According to r2SCAN, a Ga atom (bonded to 4 O; 3.63 Å from the defect) at an O vacancy (charge +2; the missing O was bonded to 2 Ga; nearest metals Ga at 2.2 Å, Ga at 2.7 Å, Ga at 2.9 Å, In at 3.4 Å and In at 3.5 Å) in a-InGaO (In:Ga = 1:2) (remark: such values missed their lab check; a learned potential made the glass) has a ⁷¹Ga C_Q of 21.2 MHz and a ηQ of 0.52.
According to HSE06, the P-P pair (P_In–P_In) in InP (charge -1, spin 1/2, about C1 symmetry, nucleus: In with 4 P at 2.55 to 2.58 Å, 3.83 Å from the atom with the most spin) (remark: this charge is never the stable one; the isotropic part lacks core polarization) has an A_iso(¹¹⁵In) of 182 MHz and a b(¹¹⁵In) (A∥ = a + 2b) of 5.86 MHz.
At the G0W0@ωB97X-D3(BJ)//ωB97X-D3(BJ) level, gaseous Zn(NHtBu)2 (name: bis(tert-butylamido)zinc) (remark: not checked against measurements) shows a negative of the energy of occupied level 8 relative to vacuum, counted from the highest, degenerate levels grouped of 13.0 eV, a negative of the energy of occupied level 9 relative to vacuum, counted from the highest, degenerate levels grouped of 13.7 eV, a negative of the energy of occupied level 10 relative to vacuum, counted from the highest, degenerate levels grouped of 13.9 eV, a negative of the energy of occupied level 11 relative to vacuum, counted from the highest, degenerate levels grouped of 14.0 eV, a negative of the energy of occupied level 12 relative to vacuum, counted from the highest, degenerate levels grouped of 14.9 eV and a negative of the energy of occupied level 13 relative to vacuum, counted from the highest, degenerate levels grouped of 15.1 eV.
At the PBEsol on HSE06 geometries level, the Na-Zn pair (Na_i–Zn_Si) in Si (charge 0, spin 1/2, about Cs symmetry, nucleus: Si with 3 Si at 2.33 to 2.41 Å, 1 Zn at 2.71 Å and 1 Na at 2.77 Å, with the most spin) (remark: probably depends on the cell's size) shows a ∫(ρ↑ − ρ↓) dV over the atom's Voronoi cell of 0.191 electrons.